Calculated properties

Within DFT-PBEsol, cleavage through a sheet of Ir on Co sites in the (0001) plane of Co (P63/mmc) (4.78 Ir per nm² or 1 per 4 primitive cells of the plane, neutral cell, cut between atomic planes 1.98 Å apart) (remark: not checked against measurements) is found to have a relaxed W$_{sep}$ (total for the two surfaces) of 4.89 J/m².

Mode I cleavage on (10$\bar{1}$0) in GaP (P6$_3$mc, No. 186) (wurtzite structure, cut between atomic planes 2.22 Å apart, with Ga and P outermost on both sides) was studied in r²SCAN+rVV10 on r²SCAN geometries (remark: not checked against measurements), where its Griffith work of fracture after relaxation in a 1×1 in-plane cell (both fracture surfaces together) equals 1.84 J/m², its rigid W$_{sep}$ (both faces together, unrelaxed) equals 2.81 J/m² and its maximum traction under rigid separation (estimated at the r2SCAN peak-traction opening) equals 19.3 GPa.

Mode I cleavage on (10$\bar{1}$0) in InN (P6$_3$mc, No. 186) (wurtzite structure, cut between atomic planes 2.05 Å apart, with In and N outermost on both sides) was studied in HSE06 on r²SCAN geometries (remark: not checked against measurements), where its Griffith work of fracture after relaxation in a 1×1 in-plane cell (both fracture surfaces together) equals 2.77 J/m².

Within RPBE on rescaled r²SCAN geometries, mode I cleavage on (0001) in Ti$_2$AlC (P6$_3$/mmc, No. 194) (MAX-phase structure, cut between atomic planes 2.28 Å apart, with Ti outermost on one side and Al on the other) (remark: not checked against measurements) is found to have a Griffith work of fracture after relaxation in a 1×1 in-plane cell (both fracture surfaces together) of 3.50 J/m², a rigid W$_{sep}$ (both faces together, unrelaxed) of 3.52 J/m² and a maximum traction under rigid separation (estimated at the r2SCAN peak-traction opening) of 23.6 GPa.

Within PBEsol on rescaled r²SCAN geometries, mode I cleavage on (11$\bar{2}$0) in Ti (P6$_3$/mmc, No. 194) (cut between atomic planes 1.47 Å apart) (remark: not checked against measurements; a lower magnetic state may have been missed; may be of another magnetic state; in r2SCAN the structure is unstable, or nearly so, even before it's strained) is found to have a Griffith work of fracture after relaxation in a 1×1 in-plane cell (both fracture surfaces together) of 4.18 J/m² and a rigid W$_{sep}$ (both faces together, unrelaxed) of 4.52 J/m².

(100) cleavage with Ir replacing Mo atoms at the fracture plane in Mo (Im$\bar{3}$m, No. 229) (2.52 Ir per nm² or 1 per 4 primitive cells of the plane, neutral cell, cut between atomic planes 1.58 Å apart) was studied in PBEsol on rescaled r²SCAN geometries (remark: not checked against measurements; may be of another magnetic state), where its relaxed W$_{sep}$ (total for the two surfaces) equals 6.45 J/m².

(111) cleavage with Li replacing Ir atoms at the fracture plane in Ir (Fm$\bar{3}$m, No. 225) (3.91 Li per nm² or 1 per 4 primitive cells of the plane, neutral cell, cut between atomic planes 2.22 Å apart) was studied in RPBE on rescaled r²SCAN geometries (remark: not checked against measurements), where its relaxed W$_{sep}$ (total for the two surfaces) equals 4.16 J/m².

Cleavage through a sheet of Be on Cu sites in the (100) plane of Cu (Fm-3m) (3.92 Be per nm² or 1 per 4 primitive cells of the plane, neutral cell, cut between atomic planes 1.79 Å apart) was studied in PBEsol on rescaled r²SCAN geometries (remark: not checked against measurements), where its relaxed W$_{sep}$ (total for the two surfaces) equals 3.69 J/m².

Within DFT-r2SCAN, cleavage on the (110) plane of CaO (Fm-3m) (with a stepped cut in a cell of 4.79 × 6.78 Å) (remark: not checked against measurements) is found to have a work of cleavage into two relaxed surfaces with the energetically most favourable structure found at the r2SCAN level of 2.53 J/m².